{"compound": "AlTi₄N₃(0001) on CaNb₂O₄(010)", "method": "r2SCAN+rVV10", "remark": "this method failed a lab check: work of separation", "work of separation [J/m²]": 1.16}
{"compound": "In₀.₂₅Al₀.₁₈₇₅Ga₀.₅₆₂₅As/In₀.₈₇₅Al₀.₁₂₅P heterojunction, coherently strained to (001)-oriented In₀.₈₇₅Al₀.₁₂₅P", "method": "HSE06+SOC", "electron barrier from the first layer into the second [eV]": 0.163, "hole barrier from the first layer into the second [eV]": 0.462, "calculated first layer's gap [eV]": 1.042, "calculated second layer's gap [eV]": 1.667}
{"compound": "I4/mmm Na4OI2(001) on I4/mmm Ba2ZrO4(001)", "method": "r2SCAN+rVV10", "work of separation [J/m²]": 0.24, "shortest distance across [Å]": 3.27, "interface dipole [eV]": 0.21}
{"compound": "MgRh₂O₄(111) covered by Rb₂Te(111)", "method": "r2SCAN+rVV10 with HSE06 band edges", "valence offset (film less substrate) [eV]": -0.19, "conduction offset (film less substrate) [eV]": -0.78}
{"compound": "Sc(0001)/ML SnO", "method": "r2SCAN+rVV10 with HSE06 band edges", "remark": "this method failed a lab check: a barrier's change between two contacts, against spectra", "electron barrier [eV]": 1.632, "hole barrier [eV]": 2.356}
{"compound": "crystalline Ta₃NbC₄/amorphous HfO₂, with 4.5 interfacial O atoms per nm²", "method": "r²SCAN", "remark": "a learned potential made the glass", "work function of the parted electrode [eV]": 5.135}
{"compound": "amorphous Be₀.₈Ti₀.₂O₁.₂/ML MoS₂", "method": "r2SCAN with hybrid band edges", "remark": "a learned potential made the glass; this method failed its lab check", "electron barrier [eV]": 1.985, "hole barrier [eV]": 2.051}
{"compound": "Re(0001)–HfO₂(1̄11) (baddeleyite type) interface", "method": "r2SCAN+rVV10", "remark": "this method failed a lab check: a work of adhesion's change between two substrates", "work of separation [J/m²]": 1.60, "work of adhesion (at most twice the metal's surface energy) [J/m²]": 1.60, "contact angle [degrees]": 120}
{"compound": "GaP₀.₃₇₅Sb₀.₆₂₅/CdS₀.₇₅Se₀.₂₅ heterojunction, coherently strained to (110)-oriented InP", "method": "HSE06+SOC", "hole barrier from the first layer into the second [eV]": 1.589, "calculated first layer's gap [eV]": 0.940, "calculated second layer's gap [eV]": 1.855}
{"compound": "SiGe(001) covered by Zr₃Ir", "method": "r2SCAN with HSE06 band edges", "remark": "this method failed its lab check", "electron barrier [eV]": 0.45, "hole barrier [eV]": 0.59}
{"compound": "NiAl(110)–rock salt-type ZrC(001) interface", "method": "r2SCAN+rVV10", "work of separation [J/m²]": 2.29, "work of adhesion (at most twice the metal's surface energy) [J/m²]": 2.29, "contact angle [degrees]": 82, "spacing [Å]": 2.26}
{"compound": "Ta₂B(001) on OsP₂(101)", "method": "r2SCAN+rVV10", "shortest distance across [Å]": 2.57, "interface dipole [eV]": 0.12}